{"compound": "silicon vacancy on the silicon-terminated (021) face of C49-type HfSi2", "system": "ideal cut", "method": "r²SCAN", "remark": "not checked against measurements; another, rearranged cut of this plane is lower; this ideal face wouldn't be stable in equilibrium", "300 °C effective formation energy referred to the bulk crystal at stoichiometry [eV]": 0.54}
{"compound": "the Al adatom on Al-terminated L12 Al3Sc(210)", "system": "ideal cut, lowest-energy termination", "method": "RPBE", "remark": "not checked against measurements; this ideal face wouldn't be stable in equilibrium", "300 °C effective formation energy referred to the bulk crystal at stoichiometry [eV]": -0.30}
{"compound": "the Ti adatom on Al/Ti-terminated D022 Al3Ti(112)", "system": "ideal cut", "method": "PBEsol", "remark": "not checked against measurements; its lowest form is Ti on Al's site plus Al adatom; uses lower magnetic states in which it wasn't relaxed; this ideal face wouldn't be stable in equilibrium", "300 °C effective formation energy referred to the bulk crystal at stoichiometry [eV]": 2.08}
{"compound": "the Ti adatom on Al-terminated Cmmm Al2Ti(001)", "system": "ideal cut, lowest-energy termination, with the a axis shorter than b", "method": "PBEsol", "remark": "not checked against measurements; its lowest form is Ti on Al's site plus Al adatom; this ideal face wouldn't be stable in equilibrium", "300 °C effective formation energy referred to the bulk crystal at stoichiometry [eV]": 0.95}
{"compound": "YSi", "space_group": "Cmcm", "system": "yttrium vacancy (V_{Y})", "method": "RPBE", "remark": "the same calculation in r2SCAN missed its lab check on diffusion in compounds", "effective defect formation energy in the stoichiometric compound at 300 °C [eV]": 1.92}
{"compound": "the Si vacancy on Si-terminated CrB-type ZrSi(010)", "system": "ideal cut, lowest-energy termination", "method": "RPBE", "remark": "not checked against measurements", "300 °C effective formation energy referred to the bulk crystal at stoichiometry [eV]": 1.45}
{"compound": "CoSi", "space_group": "P213", "system": "Co on Si's site paired with one Si vacancy", "method": "PBEsol", "remark": "the same calculation in r2SCAN missed its lab check on diffusion in compounds; uses lower magnetic states in which it wasn't relaxed", "effective defect formation energy in the stoichiometric compound at 300 °C [eV]": 3.16}
{"compound": "Al-site vacancy at the Al2La(331) surface (C15, La-terminated)", "system": "ideal cut, lowest-energy termination", "method": "PBEsol", "remark": "not checked against measurements; this ideal face wouldn't be stable in equilibrium", "300 °C effective formation energy referred to the bulk crystal at stoichiometry [eV]": 0.46}